Calculated properties

compound; space group; case; method; remark; result; measured
HfZrTiN3; #156; -; vdW-DF-C09; -; N(E) within ~0.2 eV of E_F 0.331 states/eV per atom; -
PdNi7; #10; biaxially strained by +3% in the (001) plane, cell otherwise fixed; LDA; -; "N(E) within ~0.2 eV of E_F 1.799 states/eV per atom; spin polarisation near the Fermi level -80.29 %; maximum local spin moment 0.673 Bohr magnetons"; -
body-centered cubic tungsten; -; -; optB86b-vdW; -; "N(E) within ~0.2 eV of E_F 0.462 states/eV per atom; mean carrier speed at the Fermi energy 8.248 10⁵ m/s; Voigt–Reuss–Hill shear modulus 151.2 GPa; Hill-averaged Young's modulus 392.2 GPa; elastic constant C11 543.8 GPa; elastic constant C12 211.4 GPa"; shear modulus = 150 GPa, Young's modulus = 407 GPa (wire), C11 = 501 GPa (cubic, single crystal, 293 K), C12 = 199 GPa (single crystal, 298 K)
HfVSiGe; #25; -; rSCAN; -; N(E) within ~0.2 eV of E_F 0.538 states/eV per atom; -
TaNbN; #129; under biaxial strain of +1% in the (110) plane; PBE; -; N(E) within ~0.2 eV of E_F 0.573 states/eV per atom; -
VFe2Sn; #225; -; WC; not the ground state; "N(E) within ~0.2 eV of E_F 1.060 states/eV per atom; mean carrier speed at the Fermi energy 1.425 10⁵ m/s; spin polarisation near the Fermi level 76.83 %; maximum local spin moment 0.574 Bohr magnetons"; -
FeBrCl; -; atomically thin sheet, fixed CuBrCl cell; PBE; -; "N(E) within ~0.2 eV of E_F 1.056 states/eV per atom; spin polarisation near the Fermi level -100 %; maximum local spin moment 3.608 Bohr magnetons"; -
ZrWTi2C4; #166; under biaxial strain of -1.5% in the (0001) plane; PBEsol; -; "N(E) within ~0.2 eV of E_F 0.264 states/eV per atom; total energy per atom referenced to zero strain 8.859 meV/atom; mean in-plane normal stress in the tension-positive convention -8.956 GPa"; -
PbSnBi2; #160; P = 4 GPa; LDA; -; "N(E) within ~0.2 eV of E_F 0.502 states/eV per atom; mean carrier speed at the Fermi energy 10.20 10⁵ m/s"; -
HfVNb2N4; #10; -; LDA; -; N(E) within ~0.2 eV of E_F 0.546 states/eV per atom; -
Fe5Co3; Cmmm; +1.5% biaxial strain in the (001) plane; PBE; -; "N(E) within ~0.2 eV of E_F 0.714 states/eV per atom; spin polarisation near the Fermi level -52.94 %; maximum local spin moment 2.650 Bohr magnetons; total energy per atom referenced to zero strain 5.014 meV/atom; mean in-plane normal stress in the tension-positive convention 4.768 GPa"; -
LiGa; #227; -; PBEsol; doubtful; N(E) within ~0.2 eV of E_F 0.127 states/eV per atom; -
Zr3NbN4; #65; -; r2SCAN; -; N(E) within ~0.2 eV of E_F 0.365 states/eV per atom; -
Pd; Im-3m; -; r2SCAN; -; "N(E) within ~0.2 eV of E_F 1.233 states/eV per atom; mean carrier speed at the Fermi energy 4.923 10⁵ m/s; energy relative to hcp 1.52 meV/atom"; -
Pt4GeSi3; Pm; -; PBE; -; N(E) within ~0.2 eV of E_F 0.231 states/eV per atom; -
VTaC2; #187; -; PBE; -; "N(E) within ~0.2 eV of E_F 0.469 states/eV per atom; mean carrier speed at the Fermi energy 3.893 10⁵ m/s"; -
Ti; P6/mmm; -; r2SCAN; -; "N(E) within ~0.2 eV of E_F 0.794 states/eV per atom; mean carrier speed at the Fermi energy 2.255 10⁵ m/s"; -
GeSn2C2; #160; -; vdW-DF; -; N(E) within ~0.2 eV of E_F 0.295 states/eV per atom; -
NaLiFe2P2; #99; under biaxial strain of +0.5% in the (001) plane; SCAN; -; N(E) within ~0.2 eV of E_F 0.396 states/eV per atom; -
HfTiNbWN4; #10; -; PBEsol; -; N(E) within ~0.2 eV of E_F 0.428 states/eV per atom; -
TiTaC2; #166; -; r2SCAN; -; "N(E) within ~0.2 eV of E_F 0.279 states/eV per atom; mean carrier speed at the Fermi energy 7.251 10⁵ m/s"; -
silicon carbide; #8; -; r2SCAN; -; N(E) within ~0.2 eV of E_F 0.133 states/eV per atom; -
PtZnAl4; I422; +1.6% uniaxial strain along [001]; r2SCAN; -; N(E) within ~0.2 eV of E_F 0.336 states/eV per atom; -
Ti4NbN5; #166; +1.5% [11-20] uniaxial strain; r2SCAN; -; N(E) within ~0.2 eV of E_F 0.409 states/eV per atom; -